According to r2SCAN meta-GGA, slip by [001] on (010) in NiSi in Pnma (between atomic planes 1.67 Å apart, axes b < a < c) has a modulus of the Burgers vector for this slip of 5.570 angstrom.